YCoNi3Sn6 (Cm)
functional: MACE-MPA-0 (machine-learned potential)
atomic volume: 19.6 Å³/atom

K2UF6 (P-62m)
functional: M11
calculated occupied-unoccupied gap: 9.453 eV
largest local spin magnetic moment μ_spin: 1.975 Bohr magnetons

Cd2SnGeAs4 (I-42m), neutral Cu interstitial, 32-atom cell
functional: r2SCAN+SOC
density of electronic states g(E) within roughly 0.4 eV on either side of the Fermi level: 0.131 states/eV per atom

Mg3CdHg4Se8 (C2)
functional: DFT (PBEsol)
electron effective mass m*: 0.32 m_0

NiWO4 (P21/c), (001) surface, 5.0 Å film
functional: PBEsol+U
net magnetic moment μ: 0.33 μB/atom

tungsten digermanide (Pnma), (001) facet, 4.3 Å thick film
functional: DFT (r2SCAN)
calculated energy band gap: 0.00 eV

Cd3Zn4Te7 (R3m)
functional: hybrid DFT (HSE06)
calculated max. energy gap near E_F: 1.667 eV
calculated occupied-unoccupied gap: 1.667 eV

AgPdAl3 (P3m1)
functional: TM
calculated energy band gap: 0.00 eV

In5AlNP5 (P1)
functional: r2SCAN+D3(BJ)-ATM
calculated occupied-unoccupied gap: 0.000 eV

Ag2Cu7 (P-31m), (11-20) surface, 9.1 Å film
functional: BEEF-vdW
remark: doubtful: it includes the strain energy of another functional's geometry
γ_surf: 1.14 J/m^2

NaHClBr (Cm), (010) surface, 8.8 Å film
functional: hybrid DFT (HSE06)
electron affinity (EA): 1.95 eV

LaRhAgGa2 (P4/nmm), (100) facet, 8.6 Å thick film
functional: hybrid DFT (HSE06)
calculated energy band gap: 0.00 eV

La3Co2Si2N3 (I4/mmm), (100) surface, 3.8 Å film
functional: DFT (PBEsol)
remark: doubtful
density of electronic states g(E) within roughly 0.2 eV on either side of the Fermi level: 0.529 states/eV per atom

rocksalt zirconium nitride
functional: hybrid DFT (HSE06)
density of electronic states g(E) within roughly 0.4 eV on either side of the Fermi level: 0.278 states/eV per atom

KNaCu2Te2 (P-3m1), (11-20) surface, 11.0 Å film
functional: DFT (r2SCAN)
E_vac − E_VBM: 4.19 eV

Rb2Po3 (Cc), v_Rb[0] center (site 1 of 2), calculated in a cell of 30 atoms
functional: hybrid DFT (HSE06)
remark: doubtful
calculated max. energy gap near E_F: 0.498 eV
calculated occupied-unoccupied gap: 0.000 eV